Computed values

According to PBEsol, the band of the C-H stretch of CH2 bonded to C and N (the lower in wavenumber of 2 such; 3 modes per cell) at the reacting site after the step N-H* + Hf(NEtMe)4 → N-Hf(NEtMe)3* + HNEtMe on Si(100)-(2×1), with one NH2 and one H on each dimer, and every NH2 on the same side of the row (1.2 nm² cell) (remark: the product may have lower forms) has a ⟨d⟩ of the stretching bonds of 1.117 Å.
At the rev-vdW-DF2 level, the band of the C-C stretch of CH3 bonded to C (mixed with the wag of CH2 bonded to C and Ru; rock of CH2 bonded to C and Ru; the higher in wavenumber of 2 such; one mode per cell) at the reacting site after the step Ru(dmbd)(CO)3 → Ru(dmbd)(CO)2* + CO* (dmbd = 2,3-dimethylbutadiene) on uncovered (110) face of tungsten (lateral cell size 1.1 nm²) (remark: the product may have lower forms) shows a ⟨d⟩ of the stretching bonds of 1.503 Å.
At the PBEsol level, the band of the N-H stretch of hydrogen-bonded NH2 bonded to Si (the higher in wavenumber of 2 such; one mode per cell) at the reacting site after the step N-Hf(NH2)(NMe2)2* + NH3 → N-Hf(NH2)2(NMe2)* + HNMe2 (earlier: Hf(NMe2)4 binds at N-H and loses NMe2 as HNMe2, then NH3 replaces the grafted group's NMe2 with NH2, releasing HNMe2) on (0001)-oriented β-Si₃N₄ with 6.0 NH₂ and 6.0 NH surface species per nm² (lateral cell size 1.5 nm²) (remark: another conformer than in r2SCAN+rVV10; the product may have lower forms) shows a ⟨d⟩ of the stretching bonds of 1.024 Å.
According to PBEsol, the band of the Hf-O stretch of O bonded to Hf and O (mixed with the bend of OH bonded to Hf and Si; 2 modes per cell) at the reacting site after the step O-HfCl3* + H2O2 → O-HfCl2(OOH)* + HCl (earlier: HfCl4 binds at O-H and loses Cl as HCl) on hydroxylated (101) face of α-cristobalite SiO₂ with 4.9 OH nm⁻² present as single silanols (lateral cell size 1.6 nm²) (remark: the product may have lower forms) has a ⟨d⟩ of the stretching bonds of 2.054 Å.
According to PBEsol, the band of the symmetric N-C stretch of CH3 bonded to N (one mode per cell) at the reacting site before the step NMe2* → MeN=CH2* + H* (earlier: NMe2 is adsorbed alone) on uncovered (110) face of molybdenum (lateral cell size 1.1 nm²) has a ⟨d⟩ of the stretching bonds of 1.464 Å.
According to r2SCAN+rVV10, the band of the Si-O stretch of O bonded to two Al and Si (mixed with the bend of OH bonded to two Al; skeletal bend at Si bonded to three C and O; one mode per cell) at the reacting site before the step O-SiMe3* + AlMe3 → O-AlMe2* + SiMe4 (earlier: SiMe3(NMe2) binds at O-H and loses NMe2 as HNMe2) on hydroxyl-covered (0001) face of alpha-Al₂O₃ with 15.3 bridged OH groups/nm² (lateral cell size 1.4 nm²) has a ⟨d⟩ of the stretching bonds of 1.650 Å, a k∥ (Cartesian, interatomic, along the bond) of 22.7 eV/Å² and a contrib. of named motion to band of 35 %.
At the PBEsol level, the band of the free S-H stretch of hydrogen-bonded SH2 bonded to Zn (mixed with the S-H stretch of SH bonded to Zn; one mode per cell) on zinc-blende ZnS(110) with 1 ML of H₂S (one per surface Zn), one-third dissociated into SH and H (lateral cell size 1.2 nm²) shows a ⟨d⟩ of the stretching bonds of 1.360 Å.
According to r2SCAN+rVV10, the band of the N-H stretch of NH bonded to three Ru (one mode per cell) at the reacting site after the step NH2* → NH* + H* (earlier: NH2 is adsorbed alone) on bare Ru(0001) (1.0 nm² cell) (remark: the product may have lower forms) has a ⟨d⟩ of the stretching bonds of 1.019 Å and a k∥ (Cartesian, interatomic, along the bond) of 40.2 eV/Å².
At the rev-vdW-DF2 level, the band of the O-H stretch of hydrogen-bonded OH bonded to Ga and In (one mode per cell) at the reacting site after the step O-H* + AlMe3 → O-AlMe2* + CH4 on InGaZnO₄ (amorphous, surface OH: 6.9 nm⁻²) (lateral cell size 1.2 nm²) (remark: one small patch, and a learned potential made the glass; the product may have lower forms) shows a ⟨d⟩ of the stretching bonds of 0.992 Å.
At the rev-vdW-DF2 level, the band of the antisymmetric C-H stretch of CH3 bonded to Ir (2 modes per cell) at the reacting site before the step Me* + H* → CH4 (earlier: CH4 dissociates at a bond to H) on uncovered (111) face of iridium (lateral cell size 1.0 nm²) shows a ⟨d⟩ of the stretching bonds of 1.100 Å.
According to rev-vdW-DF2, the band of the antisymmetric Ru-O stretch of O bonded to three Cu and Ru (mixed with the symmetric Cu-O stretch of O bonded to three Cu; antisymmetric Cu-O stretch of O bonded to three Cu and Ru; one mode per cell) at the reacting site after the step RuO4 → RuO3* + O* on uncovered (111) face of copper (lateral cell size 0.9 nm²) (remark: the product may have lower forms) has a ⟨d⟩ of the stretching bonds of 1.889 Å.